DFT results

Q: What does DFT (LDA) give for KIn3Br4 [Cmmm] (remark: doubtful: it includes the strain energy of another functional's geometry)?
A: The E_f is -1.04 eV atom⁻¹.

Q: What does RPA@r2SCAN give for Hf2ZrCN2 [P3m1]?
A: The E_f is -1.59 eV atom⁻¹.